First-principles data

Calculations on the gas-phase reaction SiHCl3 + HCOOH → SiCl3OCHO + H2 with transition-state theory with Eckart tunneling on PW6B95-D3(BJ)//ωB97X-D3(BJ) (remark: the same calculation in ωB97M-V missed its lab check on rates) yield a log₁₀ of the second-order rate constant (cm³ molecule⁻¹ s⁻¹) in the infinite-pressure limit at 100 °C of -28.0, a log₁₀ of the second-order rate constant (cm³ molecule⁻¹ s⁻¹) in the infinite-pressure limit at 200 °C of -25.2, a log₁₀ of the second-order rate constant (cm³ molecule⁻¹ s⁻¹) in the infinite-pressure limit at 300 °C of -23.3 and a log₁₀ of the second-order rate constant (cm³ molecule⁻¹ s⁻¹) in the infinite-pressure limit at 400 °C of -21.9. Calculations on the reaction O2* → 2 O* on Ru(0001) precovered with 1.3 (Cp) per nm² (1.59 nm² cell) with rev-vdW-DF2 (remark: this method missed its lab check on clean surfaces' barriers) yield a reverse barrier height, Eb,rev, from products at infinite separation on the surface of 3.71 eV. Calculations on the O_C–V_Si complex in 4H-SiC [P6_3mc] (4H polytype, charge -1, spin 1/2, on the hexagonal site of C and the quasi-cubic site of Si, about C1 symmetry, nucleus: Si with 4 C at 1.83 to 1.91 Å, 1.83 Å from the atom with the most spin) with HSE (remark: the isotropic part lacks core polarization) yield a ²⁹Si isotropic hyperfine coupling constant of 32.0 MHz and an anisotropic HF interaction constant b for ²⁹Si (defined by A∥ = a + 2b) of 0.62 MHz. Calculations on an isolated pair of neutral Si and Ga atoms (lowest electronic state found, relative to the separate atoms) with scalar-relativistic MP2 (remark: not checked against measurements) yield an energy relative to the separated atoms at R = 0.2 Å of 8280.1 eV, an energy relative to the separated atoms at R = 0.25 Å of 5188.8 eV, an energy relative to the separated atoms at R = 0.3 Å of 3391.5 eV, an energy relative to the separated atoms at R = 0.35 Å of 2286.8 eV, an energy relative to the separated atoms at R = 0.4 Å of 1592.1 eV and an energy relative to the separated atoms at R = 0.45 Å of 1147.6 eV. With ωB97M-V/SMD//B3LYP-D4, we obtain for the first transition state in the aqueous cleavage of the B-O bond of B(OH)F-OSi(OH)3 (a cluster model of borosilicate glass) by F⁻ (3 further explicit waters, etchant at 1 mol/L, associative path; at this point: B-F forms) a WBI of the B–O bond to the leaving group of 0.96, an IAO partial charge of the central B of 1.02 e, a partial charge on the leaving oxygen from intrinsic atomic orbital analysis of -0.88 e and a Wiberg bond index (WBI) for the incipient B–F bond of 0.15. Calculations on the reaction O-H* + SiMe3(NMe2) → O-SiMe3* + HNMe2 (first ligand exchange) on hydroxylated monoclinic HfO2(-111), with 2.3 terminal OH, 2.3 bridging OH and 2.3 H2O per nm² (1.31 nm² cell) with r2SCAN+rVV10 (remark: charges from the smooth valence density) yield a q_Bader(reacting O) at the TS of -1.36 e, a q_Bader(reacting H) at the TS of 0.55 e, a q_Bader(reacting Si) at the TS of 2.82 e and a q_Bader(reacting N) at the TS of -1.39 e. Calculations on the reaction CFC(O)O* → CC(O)O* + F* on Rh(211) with r2SCAN+rVV10//rev-vdW-DF2 (remark: the same calculation in rev-vdW-DF2 missed its lab check; the slab's lower magnetic state isn't used) yield a reaction barrier measured from the adsorbed reactant of 0.66 eV. With r2SCAN+rVV10, we obtain for co-substituted antipolar Pbca-HfO2 with Sc at a cation fraction of 3.12% and F at an anion fraction of 1.56% (fully relaxed, single Hf31ScO63F SQS) an average Bader charge of Sc of 2.14 e, an average Bader charge of Hf of 2.73 e, an average Bader charge of O of -1.36 e and an average Bader charge of F of -0.82 e.